formula	space group	case	functional	remark	result
reactant complex of the gas-phase oxidative addition Rh(Me-amd)(CO) + H2O → RhH(Me-amd)(OH)(CO)	-	singlet; Me-amd: N,N'-dimethylacetamidinate	PW6B95-D3(BJ)//ωB97X-D3(BJ)	not checked against measurements	H_rel (298 K, separated reactants as zero) -76.0 kJ/mol
interstitial H at the Σ11 (113)[1-10] symmetric tilt grain boundary in L12 Al3Sc	-	most stable interstitial site, one solute atom per 1.11 nm²	DFT-r2SCAN	not checked against measurements	solute segregation energy from a bulk interstitial position in Al3Sc (negative for binding) -0.81 eV
amorphous Si3N4 with 4.3 NH2 and 4.3 NH per nm²	-	reaction Mo(MeCp)(CO)2(NO) → Mo(MeCp)(CO)(NO)* + CO (Mo(MeCp)(CO)2(NO) = dicarbonyl(methylcyclopentadienyl)(nitrosyl)molybdenum) at a full inhibitor layer of acetic acid (bound by AcOH + NH2* → C2H3O2* + NH3; 4.3 per nm²), 1.16 nm² cell, gas at 10 Pa	transition-state theory on HSE06-D3(BJ)//r²SCAN+rVV10	not checked against measurements; an unconfirmed saddle; its edge-sharing tetrahedra may be unusually reactive; one patch of a glass that a learned potential made; the slab has a lower form; with estimated vibrations	log10 of net reaction events per site per second at 150 °C, disregarding competing reactions -25.5; log10 of net reaction events per site per second at 250 °C, disregarding competing reactions -20.9; log10 of net reaction events per site per second at 350 °C, disregarding competing reactions -17.8
gas-phase ion-pair formation e⁻ + TiMeCl → TiCl⁺ + CH3⁻ + e⁻	-	-	r²SCAN-D4//ωB97X-D3(BJ)	not checked against measurements	thermodynamic threshold (T = 0 K) 9.87 eV
Ir	Fm-3m, cubic	C_i-N_i defect pair, 3.36 Å pair in a 108-site cell, first shells of 6 Ir for C and 4 Ir for N, 1 host atom common to both	RPBE on rescaled r²SCAN geometries	not checked against measurements; may not be converged with the cell's size	binding energy of the complex (positive if association is favoured) -0.172 eV
α-cristobalite SiO2(101) with 4.9 single silanols per nm²	-	band of the antisymmetric N-C stretch of CH3 bonded to N (mixed with the rock of CH3 bonded to N; skeletal bend at Si bonded to C, two N and O; the lower in wavenumber of 2 such; one mode per cell) at the reacting site after the step O-H* + SiMe2(NMe2)2 → O-SiMe(NMe2)2* + CH4, 1.6 nm² cell	DFT-PBEsol	not checked against measurements; the product may have lower forms	infrared band strength per cell for out-of-plane polarisation 3.0 km/mol
gas-phase dissociation CH2C≡CH⁺ → CHCCH + H⁺	-	parent molecule: propargyl radical	ωB97M-V//ωB97X-D3(BJ)	not checked against measurements	ΔE_diss(0 K) 8.91 eV
gas-phase reaction GeMe3(NMe2) → GeMe2(NMe2) + Me	-	-	r²SCAN-D4//PBE0-D3(BJ)	-	enthalpy of bond dissociation at 298 K 291.0 kJ/mol
InCl2(H2O)-SbH2 in water	-	prior to attack on the bond marked by the dash	ωB97M-V/SMD//B3LYP-D4	-	In(central)–Sb(leaving) Wiberg index 1; IAO partial charge of the central In 0.97 e; IAO-derived partial atomic charge on the Sb being displaced 0.18 e; orbital energy of the HOMO -8.753 eV; ε_LUMO (orbital may be diffuse) 0.060 eV
Pd-doped Mo(110) (one substitutional Pd in the topmost layer)	-	-	RPBE on rescaled rev-vdW-DF2 geometries	the same calculation in rev-vdW-DF2 missed its lab check on pure metals	reaction energy ΔE for host + Pd(s) → Pd-substituted host + Mo(s) -0.45 eV; E_seg (vs. equivalent site 4.4 Å deep, negative when this site is preferred) -1.32 eV
diamond cubic Si	Fd-3m, cubic	gold-sulfur pair (AuSi–SSi), charge -1, atom: Au with 3 Si at 2.34 Å and 1 S at 2.73 Å, part of the defect	HSE06 ΔSCF on r²SCAN geometries	such values missed their lab check, which had only other elements; the reference defect: the ground state's spin is unsure; one k-point can split like atoms by about 0.3 eV; the frozen core may make Au's shifts too large	Au 4f core-level binding energy shift relative to substitutional Au on the Si site in charge state -1 -1.06 eV
baddeleyite (O2Zr)	-	tungsten atom occupying a zirconium lattice site (WZr), N↑ − N↓ equivalent to 0 μB at q = +2 and 1 μB at q = +1	DFT-r2SCAN	such values missed their lab check	emission FWHM at 0 K for electron capture in charge state +2 0.53 eV
Cl loss from SiCl4* to give SiCl3* and Cl* on the Si-terminated (112) facet of tetragonal-phase MoSi2 already carrying 12.1 O adatoms per nm²	-	1.24 nm² of surface per periodic cell	r²SCAN+rVV10//rev-vdW-DF2	the same calculation in rev-vdW-DF2 missed its lab check on clean surfaces' barriers; the surface itself rearranges; the layer has a lower arrangement that the search missed; may include a further rebuilding of the surface	activation energy from the adsorbed reactant 1.52 eV
CrB-type CaSi	Cmcm, orthorhombic	crystal structure from r2SCAN, cell edges c, a, b in order of increasing length	LAK	-	ballistic conductance per unit area across the (111) plane 0.238 ×10¹⁵ S/m²
clean TiN(100)	-	reaction [C6H6N]* + TiCl4 → Cl* + [C6H6N]TiCl3 at a full inhibitor layer of aniline (bound by aniline → C6H6N* + ½ H2; 4.5 per nm²), cell footprint 1.78 nm²	r²SCAN+rVV10	not checked against measurements	reaction energy between isolated reactants and isolated products 0.18 eV
Ru(0001) surface reaction Cp + O → cyclo[CCHCHCHCH] + OH (all species adsorbed)	-	-	rev-vdW-DF2	this method missed its lab check	activation energy relative to the separately adsorbed reactants 1.76 eV
the gas-phase dissociative ionization e⁻ + Pt(CO)2(PF3) → Pt(CO)(PF3)⁺ + CO + 2 e⁻	-	-	r²SCAN-D4//ωB97X-D3(BJ)	not checked against measurements	thermodynamic threshold (T = 0 K) 10.30 eV
InGaZnO4 (amorphous, low density, 5.53 g/cm³)	-	Ga atom (bonded to 4 O; 3.42 Å from the defect) (the higher in coupling of 2 such) at interstitial H (charge +1; as a hydroxyl; nearest metals Ga at 2.3 Å, Zn at 2.6 Å, Zn at 2.7 Å, Ga at 2.9 Å and In at 3.1 Å)	LAK on r²SCAN geometries	such values missed their lab check; a learned potential made the glass	⁷¹Ga quadrupolar coupling constant C_Q 22.3 MHz
SiFI2* on Si-terminated C54-TiSi2(111)	-	-	optB88-vdW//rev-vdW-DF2	the same calculation in rev-vdW-DF2 missed its lab check	formation energy ΔE_f with respect to gaseous HF, SiH4, HI and H2 -3.77 eV
one Ru atom replacing one Si atom 4.1 Å under the Si-terminated (10-12) face of NbSi2	-	-	BEEF-vdW on rescaled rev-vdW-DF2 geometries	the same calculation in rev-vdW-DF2 missed its lab check on pure metals	reaction energy ΔE for host + Ru(s) → Ru-substituted host + Si(s) 1.83 eV
detachment of a C atom from a C6* chain to give CCCCC* + C* on RuAl(100) with Al termination	-	chain-C6: a chain of bare carbon atoms	RPBE//rev-vdW-DF2	not checked against measurements	ΔE of reaction with adsorbates at infinite separation 0.50 eV
gaseous AlMe2(iPr)⁻	-	doublet, anion of: isopropyldimethylaluminium	ωB97X-D3(BJ)	the ion is at best metastable	vibrational zero-point energy 4.417 eV
wurtzite Ga0.75Sc0.25N alloyed with La at 8.33% of the cation sites	-	fully relaxed, single Ga32Sc12La4N48 SQS	r²SCAN+rVV10	-	density 5.461 g/cm^3; effective polar-mode frequency perpendicular to the c-axis 494 cm⁻¹; c-axis effective polar phonon wavenumber 419 cm⁻¹
alpha-Al2O3	R-3c, rhombohedral	germanium-hydrogen pair (Ge(Al)–H(i)), charge -2, C3 symmetry, local vibrational mode: the highest of 2, mainly a stretch of Ge-H	DFT-r2SCAN	rough, as the stretch pulls hard on its neighbours	harmonic vibrational wavenumber 2446 cm⁻¹; harmonic vibrational frequency of the deuterated defect (H → D) 1742 cm⁻¹
rutile SnO2	P42/mnm	interstitial Ta	DD-RSH-CAM	-	r_min(Ta–O), charge state q = +5 1.87 Å; r_min(Ta–O), charge state q = +3 1.87 Å
InP	F-43m	30° Shockley partial, Burgers vector 1/6⟨112⟩, line along ⟨110⟩, glide plane (111), core structure: glide set, with its core atoms paired along the line, dipole array with cores 20 Å apart	DFT-r2SCAN	not checked against measurements	lower end of the bond-angle range at the P core 89 deg; max. bond angle, P dislocation core 127 deg; minimum relative change in atomic Voronoi volume at the P core, relative to bulk -5.0 %; max. ΔV/V_bulk of the atomic Voronoi cells at the P core 9.8 %
the gas-phase dissociative ionization e⁻ + GeHEt → GeEt + H⁺ + 2 e⁻	-	-	ωB97M-V//ωB97X-D3(BJ)	not checked against measurements	thermodynamic threshold (T = 0 K) 16.35 eV
Si₂O≡Si• defect at the SiO2/Si0.75Ge0.25(001) interface, Si0.75Ge0.25 pseudomorphic to Si	-	0.7 Å into the Si0.75Ge0.25 from interface 2, total charge 0, reaction: Si• + H2 → Si-H + H	RPBE	one path at one site in one model; the released atom ends up bonded, not free; the same calculation in HSE06 missed its lab check	formation energy of the initial state from the neutral dangling bond and gas-phase H2 0.86 eV; relative energy of the transition state (zero: separated neutral dangling bond and H2 gas molecule) 1.21 eV; final-state energy on the reaction path, measured from the unreacted neutral dangling bond and isolated H2 0.80 eV; reaction energy ΔE_r with non-interacting reactants and non-interacting products 1.44 eV
third intermediate in the aqueous cleavage of the Si-N bond of Si(NH2)3-NHSiH3 (a cluster model of silicon nitride) by HF	-	3 further explicit waters, etchant at 1 mol/L, associative path; at this point: adduct	ωB97M-V/SMD//B3LYP-D4	-	Si(central)–N(leaving) Wiberg index 0.37; IAO partial charge of the central Si 1.77 e; IAO-derived partial atomic charge on the N being displaced -0.95 e; Wiberg bond order of the new Si–F bond 0.49
amorphous In-Ga-Zn oxide (In:Ga:Zn = 1:1:2)	-	O atom (neighbours Zn at 1.98 Å (which has 4 O), In at 2.13 Å (4 O), In at 2.26 Å (6 O), In at 2.34 Å (5 O); 2.13 Å from the defect) at an O vacancy holding one H (charge 0; as H on metal; the missing O was bonded to 1 In, 1 Ga and 2 Zn; nearest metals Zn at 1.9 Å, Ga at 2.0 Å, In at 2.1 Å, Zn at 2.3 Å and Zn at 3.4 Å)	DFT-r2SCAN	not checked against measurements; a learned potential made the glass; it may ionize in a larger cell; this form is never the stable one in HSE06	one-third of the trace of the ¹⁷O hyperfine tensor -61.5 MHz; smallest-magnitude principal value of the ¹⁷O hyperfine tensor -50.0 MHz; intermediate-magnitude principal component of the oxygen-17 hyperfine interaction -50.1 MHz; largest-magnitude ¹⁷O A-tensor principal component -84.5 MHz
interstitial Si inside the layer in free-standing monolayer 2H-WS2	-	-	DFT-HSE06	the same atoms are lower as another defect; a charge is only barely stable; such values missed their lab check	(0/−) acceptor level above the valence band 2.27 eV; (0/−) acceptor level below the conduction band 0.09 eV; ε(0/-1) vs. vacuum -3.85 eV
wurtzite GaN	P63mc, hexagonal	magnesium-oxygen pair (MgGa–ON), charge 0, atom: N with 3 Ga at 1.91 to 1.92 Å and 1 Mg at 2.01 Å, 2.0 Å from the defect	HSE06 ΔSCF on r²SCAN geometries	such values missed their lab check	ΔE_B(N 1s) relative to the perfect crystal -0.66 eV